Calculations on NbTi2N3 (P-3m1, No. 164) with PBEsol yield a density of states within about 0.2 eV of the Fermi level of 0.454 states/eV per atom.

Calculations on L12 Ru3Nb (-2.4% equibiaxial strain in (001)) with PBEsol (remark: without LO-TO splitting) yield a highest zone-center phonon of 227 cm⁻¹.

With optB86b-vdW, we obtain for Al2FeRu (P4/mmm, No. 123) (at 6 GPa) a density of states within about 0.2 eV of the Fermi level of 0.931 states/eV per atom, a mean Fermi velocity of 3.565 10⁵ m/s, a spin polarisation near the Fermi level of -42.95 % and a largest spin moment on one atom of 0.734 μB.

With PBEsol, we obtain for MgCu2-type SrAl2 (Fd-3m) a volume of 23.0 Å³ per atom.

Calculations on Zr2ScC3 (I4/mmm, No. 139) (+4.5% biaxial strain in (110), no Poisson relaxation) with LDA yield a mean distance to the nearest neighbour of 2.308 Å, a shortest distance from Zr to its first shell of neighbours of 2.308 Å and a longest distance from Zr to its first shell of neighbours of 2.412 Å.

Calculations on Zn5CdSe6 (P3m1, No. 156) with PET-OMAD-S (machine-learned potential) yield an elastic constant C44 of 21.37 GPa.

In experiments on unstrained CdIn2Se4 (α, P-42m), the smallest direct gap is 1.73 eV (absorption edge). Calculations on pseudocubic cadmium indium selenide (uniaxial [100] strain of -1.2%) with revTPSS yield a calculated smallest direct gap of 1.111 eV.

Calculations on SnHfS3Se (P3m1, No. 156) with optB88-vdW yield a hole mass (harmonic mean over directions) of 0.316 m_e.

Calculations on SiGe3S8 (C2, No. 5) with PBE yield a formation energy of -0.34 eV per atom.

With HSE06@PBE, we obtain for Al2InP2As (Imm2, No. 44) a calculated band gap of 1.88 eV.

Calculations on rhombohedral lanthanum aluminate (R-3c, No. 167) (under uniaxial strain of +2.25% in the [11-20] direction, other dimensions fixed) with PBEsol yield a mean distance to the nearest neighbour of 2.026 Å, a shortest distance from Al to its first shell of neighbours of 1.909 Å and a longest distance from Al to its first shell of neighbours of 1.922 Å.

With r²SCAN, we obtain for V2GeO4F2 (Pnma, No. 62) (-1% equibiaxial strain in (100)) a magnetic moment of 0.44 μB per atom.